First-principles data

In$_6$SbAs$_5$ (space group P3m1) | GGA-PBEsol | formation energy: -0.17 eV atom⁻¹
Mg2LiSc3In2 (space group P-4m2) | optB88-vdW (remark: doubtful: it includes the strain energy of another functional's geometry) | formation energy: -0.28 eV atom⁻¹
Li$_2$VNbO$_6$ (space group R3) | LDA | formation energy: -2.71 eV atom⁻¹
Ba$_2$Ge (space group Pnma) | GGA-PBE | formation energy: -0.49 eV atom⁻¹
NbF$_5$ (space group I4/m) | r²SCAN (remark: doubtful: it includes the strain energy of another functional's geometry) | formation energy: -3.28 eV atom⁻¹; vs experimental value: NbF5 (C2/m): formation enthalpy -1814.7 kJ/mol (298 K)
Ta$_3$V$_7$Ge$_6$ (space group P$\bar{6}$2m) | PET-MAD-S 1.6 (machine-learned potential) | formation energy: -0.39 eV atom⁻¹
SbCoS$_3$ (space group P4mm) | MACE-MPA-0 (machine-learned potential) (remark: doubtful: it includes the strain energy of another functional's geometry) | formation energy: -0.08 eV atom⁻¹
Ti$_2$PdCoSi$_4$ (space group Pm) | MACE-MPA-0 (machine-learned potential) | formation energy: -0.46 eV atom⁻¹